Calculated properties

Formula	System	Method	Remark	Result
fluorinated (110) face of rutile-phase SnO2 carrying 9.3 fluorine atoms per square nanometer	ligand transfer F* + SiCl4 → Cl* + SiFCl3, which hands Cl to a top Sn atom (originally bonded to 5 O and 1 F), A = 1.29 nm² per surface cell	r2SCAN+rVV10	sensitive to the slab's thickness	Bader charge of the reacting Sn atom at the transition state 2.58 e; Bader charge of the reacting F atom at the transition state -0.84 e; Bader charge of the reacting Si atom at the transition state 3.05 e; Bader charge of the reacting Cl atom at the transition state -0.65 e
amorphous SiO2 with 4.1 OH per nm²	reaction O-H* + SnCl4 → O-SnCl3* + HCl, 1.45 nm² cell	r2SCAN+rVV10	one patch of a glass that a learned potential made; the slab has a lower form	Bader charge of the reacting Sn atom at the transition state 2.20 e; Bader charge of the reacting Cl atom at the transition state -0.63 e